Cu<sub>8</sub>ZnAl<sub>2</sub> (space group P-1) / r2SCAN / imaginary part of the dielectric constant due to interband transitions at 0.5 eV 55 / imaginary part of the dielectric constant due to interband transitions at 0.75 eV 14 / imaginary part of the dielectric constant due to interband transitions at 1 eV 6.3 / imaginary part of the dielectric constant due to interband transitions at 1.25 eV 3.9 / imaginary part of the dielectric constant due to interband transitions at 1.5 eV 2.9 / imaginary part of the dielectric constant due to interband transitions at 2 eV 2.1
Cs<sub>2</sub>KRuF<sub>6</sub> (space group Fm-3m) / HSE06 / calculated electronic band gap 2.66 eV
Rb2InCrBr6 (space group Fm-3m) / r²SCAN+U+rVV10 / calculated minimum vertical gap between the valence and conduction bands 0.30 eV
Ba<sub>2</sub>AuSn (space group P4/mmm) / r2SCAN / Ba-5d N(E<sub>F</sub>) per eV per Ba atom 0.61 / Au-5d N(E<sub>F</sub>) per eV per Au atom 0.017 / Sn-5s N(E<sub>F</sub>) per eV per Sn atom 0.032 / Sn-5p N(E<sub>F</sub>) per eV per Sn atom 0.52
Cs<sub>3</sub>Ac(AsO<sub>4</sub>)<sub>2</sub> (space group P-3m1) / r2SCAN / average Bader volume of Cs 35.7 Å3 / average Bader volume of Ac 22.2 Å3 / average Bader volume of As 7.7 Å3 / average Bader volume of O 18.5 Å3
Pd<sub>3</sub>Bi<sub>2</sub>Se (space group C2/c) / r2SCAN / number of electrons in occupied 4d states per Pd atom 9.3 / occupied Pd 4d band centre relative to E<sub>F</sub> -2.86 eV / number of electrons in occupied 6s states per Bi atom 1.9 / occupied Bi 6s band centre relative to E<sub>F</sub> -10.92 eV / number of electrons in occupied 6p states per Bi atom 3.0 / occupied Bi 6p band centre relative to E<sub>F</sub> -3.28 eV
NiAs2O4 (space group P42/mbc) / r²SCAN+U / energy above the convex hull 0.0 meV per atom / volumetric mass density 4.70 g/cm³
U2Ta6O19 (space group Cmcm) / HSE06 / calculated electronic band gap 2.37 eV
Y<sub>3</sub>IrPt<sub>2</sub>Sn<sub>3</sub> (space group P-62m) / r2SCAN / number of electrons in occupied 5s states per Sn atom 1.3 / occupied Sn 5s band centre relative to E<sub>F</sub> -7.84 eV / number of electrons in occupied 5p states per Sn atom 2.9 / occupied Sn 5p band centre relative to E<sub>F</sub> -3.01 eV
Ho<sub>4</sub>Si<sub>2</sub>O<sub>7</sub>S<sub>3</sub> (space group I4<sub>1</sub>/amd) / r2SCAN / average Bader volume of Ho 13.6 Å3 / average Bader volume of Si 2.7 Å3 / average Bader volume of O 12.9 Å3 / average Bader volume of S 25.9 Å3
CsFe<sub>2</sub>SnCl<sub>8</sub> (space group C2/m) / r²SCAN+U+rVV10 / Fe-3d N(E<sub>F</sub>) per eV per Fe atom 3.13 / Sn-5s N(E<sub>F</sub>) per eV per Sn atom 0.039 / Sn-5p N(E<sub>F</sub>) per eV per Sn atom 0.083 / Cl-3p N(E<sub>F</sub>) per eV per Cl atom 0.19
MgPt<sub>2</sub>Al<sub>2</sub> (space group Pmmn) / r2SCAN / colour parameter L* 84 / color coordinate a* -1 / b* (CIELAB color) 15 / CIE 1976 a,b chroma 15
Rh<sub>5</sub>Ir<sub>4</sub> (space group I4/mmm) / r2SCAN / number of electrons in occupied 4d states per Rh atom 8.1 / occupied Rh 4d band centre relative to E<sub>F</sub> -3.25 eV / number of electrons in occupied 5d states per Ir atom 7.8 / occupied Ir 5d band centre relative to E<sub>F</sub> -3.88 eV
LiRhP2O7 (space group P21) / r2SCAN / energy above the convex hull 0.0 meV per atom / crystal binding energy relative to isolated atoms 5.13 eV per atom / volumetric mass density 3.67 g/cm³
Cd<sub>3</sub>Zn<sub>2</sub>TeSe<sub>4</sub> (space group Imm2) / r²SCAN+rVV10 / energy offset between the first and second valence bands 0.40 eV
Ti2NbZn6 (space group P6/mmm) / r2SCAN / Bader partial charge averaged over Ti sites 1.20 e / Bader partial charge averaged over Nb sites 0.85 e / Bader partial charge averaged over Zn sites -0.54 e
Pt<sub>4</sub>Ge<sub>3</sub>Si (space group Pm) / r2SCAN / density of states at the Fermi level with spin-orbit coupling 0.24 per eV per atom
Te<sub>2</sub>Se (space group P-3m1) / r²SCAN+rVV10 / ρλ along the worst axis 25.6 ×10⁻¹⁶ Ω m²
GaSnBr<sub>3</sub> (space group R3c) / HSE06 / calculated minimum vertical gap between the valence and conduction bands 3.66 eV / calculated electronic band gap E<sub>g</sub> with SOC included 3.37 eV / calculated direct gap E<sub>g</sub>,dir with spin-orbit coupling included 3.42 eV
Y<sub>2</sub>MnNiAl<sub>4</sub> (space group Amm2) / r2SCAN / E<sub>form</sub> -0.50 eV per atom
Ta<sub>8</sub>Nb<sub>2</sub>Al (space group P-1) / r2SCAN / mean atomic volume 17.8 A^3/atom
PdAu<sub>4</sub>Zn (space group C2/m) / r2SCAN / number of electrons in occupied 4d states per Pd atom 9.5 / occupied Pd 4d band centre relative to E<sub>F</sub> -2.43 eV / number of electrons in occupied 5d states per Au atom 9.8 / occupied Au 5d band centre relative to E<sub>F</sub> -4.51 eV / number of electrons in occupied 3d states per Zn atom 10 / occupied Zn 3d band centre relative to E<sub>F</sub> -7.66 eV
SrAcON (space group P4/mmm) / HSE06 / calculated electronic band gap 0.95 eV
Fe<sub>2</sub>Pt (space group Fd-3m) / r2SCAN / E<sub>form</sub> -0.16 eV per atom
Sc<sub>2</sub>PuCl<sub>6</sub> (space group C2/m) / r²SCAN+rVV10 / Sc–Cl nearest-neighbor distance 2.53 Å / Pu–Cl nearest-neighbor distance 2.81 Å
FeTa<sub>2</sub>Se<sub>4</sub> (space group C2/m) / r2SCAN / plasma energy 1.65 eV / RMS Fermi velocity 2.75 ×10⁵ m/s / ρ<sub>0λ</sub> product 52.4 ×10⁻¹⁶ Ω m² / lowest free-carrier plasma energy 0.91 eV / plasma frequency along the direction where it is highest 2.14 eV / ρλ along the most favorable axis 31.2 ×10⁻¹⁶ Ω m²
NH4ZrSnF7 (space group Pmna) / r²SCAN shifted to the HSE06 gap / refractive index extrapolated to infinite wavelength 1.62 / electronic dielectric constant 2.64 / 589 nm refractive index 1.65 / zero-frequency electronic birefringence Δn(0) 0.015 / birefringence at 589 nm 0.016 / Abbe no. 40
Ca5Sn2Bi6 (space group Pbam) / r²SCAN+rVV10 / Sn–Bi nearest-neighbor distance 2.92 Å / Ca–Bi nearest-neighbor distance 3.24 Å
CsLa<sub>2</sub>CuS<sub>4</sub> (space group Cmcm) / r²SCAN+rVV10 / mean atomic volume 26.9 A^3/atom
Zr<sub>6</sub>FeCo<sub>5</sub> (space group Cmmm) / r2SCAN / plasma energy 4.24 eV / RMS Fermi velocity 4.63 ×10⁵ m/s / ρ<sub>0λ</sub> product 13.7 ×10⁻¹⁶ Ω m² / lowest free-carrier plasma energy 4.19 eV / plasma frequency along the direction where it is highest 4.33 eV / ρλ along the most favorable axis 13.2 ×10⁻¹⁶ Ω m²
V<sub>6</sub>Rh<sub>5</sub>Ir (space group C2/m), 193Ir nuclear gamma resonance (NGR) spectrum / r2SCAN / δ<sub>IS</sub> (Ir, rel. to Ir metal) 1.67 mm/s
MnC4H4O4·4H2O (space group P-1) / r²SCAN+U+rVV10 / elastic stiffness constant C<sub>11</sub> 66.9 GPa / elastic stiffness constant C<sub>12</sub> 30.1 GPa / elastic stiffness constant C<sub>13</sub> 43.2 GPa / elastic stiffness constant C<sub>22</sub> 41.1 GPa / elastic stiffness constant C<sub>23</sub> 31.9 GPa / elastic stiffness constant C<sub>33</sub> 93.5 GPa